Computed values

CaBi2O6 (space group P-31m), +1% (10-10) biaxial strain by PET-MAD-S 1.6+D3(BJ) (machine-learned potential) → E(ε) − E(0) 1.250 meV per atom, avg. in-plane stress (+ = tension) 1.347 GPa
y-Y2Si2O7, +2% biaxial strain parallel to (001), zero out-of-plane strain by DFT (PBEsol) → E(ε) − E(0) 7.975 meV per atom, avg. in-plane stress (+ = tension) 5.114 GPa
NbRu3 (space group I4/mmm), uniaxial strain ∥ [001]: -2.4% by SevenNet-l3i5 (machine-learned potential) → E(ε) − E(0) 1.493 meV per atom, stress along the uniaxial loading direction (positive for tension) -1.220 GPa
NaScS2 (space group R-3m), uniaxial strain ∥ [11-20]: -3% by SevenNet-0+D3(BJ) (machine-learned potential) → E(ε) − E(0) 4.878 meV per atom, stress along the uniaxial loading direction (positive for tension) -2.717 GPa
Sn3Mg2Se2Te3 (space group Immm), -1.5% biaxial strain in the (001) plane by DFT (r2SCAN) → E(ε) − E(0) 4.144 meV per atom, avg. in-plane stress (+ = tension) -1.584 GPa
Fe5BGe2 (space group I4/mcm), +3% (100) biaxial strain by DFT (PBEsol) (remark: doubtful) → E(ε) − E(0) 16.53 meV per atom
4H-Ag, +3% shear, axes [1-100] and [11-20] by EAM (force field) → E(ε) − E(0) 1.290 meV per atom, τ 0.808 GPa
Mo16AgAu (space group C2/m), -1.6% uniaxial strain along [100] by EAM (force field) → E(ε) − E(0) 3.620 meV per atom, stress along the uniaxial loading direction (positive for tension) -4.554 GPa
B2 PdAl (space group Pm-3m), +1.6% (001) biaxial strain by hybrid DFT (HSE06) (remark: doubtful: the k-mesh, or the interpolation on it, may be too coarse) → E(ε) − E(0) 5.137 meV per atom, avg. in-plane stress (+ = tension) 3.388 GPa
Ba3Ni2O6 (space group I4/mmm), -2.4% biaxial strain in the (100) plane, other dimensions held by DFT (PBEsol) (remark: doubtful: two programs disagree under PBEsol) → E(ε) − E(0) 14.15 meV per atom
ordered Ga0.75Al0.25P0.625Sb0.375 (space group R3m), -0.8% (11-20) biaxial strain by DFT (PBEsol) → E(ε) − E(0) 1.431 meV per atom, avg. in-plane stress (+ = tension) -1.102 GPa
α-PbO2, -2.4% [100] uniaxial strain, lateral dimensions fixed by BEEF-vdW → E(ε) − E(0) 4.556 meV per atom, stress along the uniaxial loading direction (positive for tension) -3.829 GPa
MgPb3Sn2Se6 (space group P3m1), uniaxial strain ∥ [11-20]: -1% by DFT (LDA) → E(ε) − E(0) 0.551 meV per atom, stress along the uniaxial loading direction (positive for tension) -0.695 GPa
La4PdAg3 (space group Pmm2), +1.5% (001) biaxial strain by SevenNet-l3i5 (machine-learned potential) → E(ε) − E(0) 1.664 meV per atom, avg. in-plane stress (+ = tension) 0.628 GPa
Ta2Co (space group I4/mcm), uniaxial strain ∥ [110]: -1.5% by DFT (r2SCAN) → E(ε) − E(0) 2.021 meV per atom, stress along the uniaxial loading direction (positive for tension) -2.586 GPa
In4PbGe3Te4 (space group Pm), +2.25% biaxial strain parallel to (001), zero out-of-plane strain by rVV10 → E(ε) − E(0) 7.983 meV per atom, avg. in-plane stress (+ = tension) 1.563 GPa